According to hybrid DFT (HSE06), AlNbNiRu [I4̄m2] (at p = 8 GPa) has a calculated band gap of 0.0 eV. According to PBEsol+U+SOC, AlGdPdZn₂ [Imm2] has a calculated band gap of 0.0 eV. At the DFT (PBEsol) level, NbPdTi₂ [Cmmm] (remark: doubtful: it relaxed to a cell whose proportions differ from the given one's by over 8%) shows a calculated band gap of 0.0 eV. At the AM05 level, BCuMgRh₂ [P4/mmm] (lattice parameters set to MgRh₂PtB values) shows a calculated band gap of 0.0 eV. At the hybrid DFT (HSE06) level, CdBe3S3Se [Pmm2] (-3% uniaxial strain along [100]) shows a calculated band gap of 3.3 eV. At the hybrid DFT (HSE06) level, Cs2Al2P2S [C2/m] shows a calculated band gap of 2.6 eV. According to HSEsol, Ga₅InSb₆ [P4̄m2] has a calculated band gap of 0.5 eV. At the HISS+SOC level, Na2ThSnS4 [P2/m] shows a calculated band gap of 2.0 eV. At the DFT (r2SCAN) level, Lu₂Rh₂Sb [Immm] shows a calculated band gap of 0.0 eV. According to r2SCAN+D3(BJ), S₅SeTaTi₂ [P3m1] (at p = 6 GPa) has a calculated band gap of 0.0 eV. According to DFT (r2SCAN), IrSbTe [Pmn2₁] (remark: doubtful: so small a gap may close between the k-points) has a calculated band gap of 0.0 eV. According to PBEsol+D3(BJ), SrAgAsO4 [Cmcm] (on the lattice of CaAgAsO4) has a calculated band gap of 1.4 eV. At the PBEsol0 level, CsAgPo [P4/nmm] shows a calculated band gap of 1.6 eV. At the r2SCANh level, K3VO4 [I-42m] shows a calculated band gap of 5.0 eV. At the hybrid DFT (HSE06) level, SnGe2O6 [Ima2] shows a calculated band gap of 4.2 eV. At the hybrid DFT (HSE06) level, AgAuCaSi₂ [F222] shows a calculated band gap of 0.0 eV. At the hybrid DFT (HSE06) level, BaISe₆Tl [P6̄m2] shows a calculated band gap of 0.0 eV. At the hybrid DFT (HSE06) level, In2MnCdF6 [Fm-3m] (remark: not the ground state) shows a calculated band gap of 3.3 eV. According to HISS, PtAg3 [C2/m] has a calculated band gap of 0.0 eV. According to WC, CSi [Imm2] (biaxial ε∥ = +1.5%, (001) plane) has a calculated band gap of 0.2 eV. When unstrained CSi (hexagonal, c = 1.5117 nm, P63mc) is measured, the band gap is 2.86 eV (300 K). According to DFT (r2SCAN), GaAlN2 [P3m1] (+1.2% biaxial strain in the (10-10) plane) has a calculated band gap of 3.2 eV. At the DFT (r2SCAN) level, AgAlGeS₄ [I4̄] shows a calculated band gap of 2.6 eV. At the DFT (LDA) level, Ga₂SSi [I4̄2d] (uniaxial [100] strain of +2%, laterally clamped) shows a calculated band gap of 1.2 eV. At the r2SCAN+D3(BJ) level, Y2ScAu3O6 [C2/m] shows a calculated band gap of 2.8 eV.